Compound & Space group & Functional & Lowest zone-center optical phonon frequency (negative if imaginary) [cm^-1] \\
\hline
intermetallic TiNb$_{2}$ & Cmcm & DFT (PBEsol) & 78.73 \\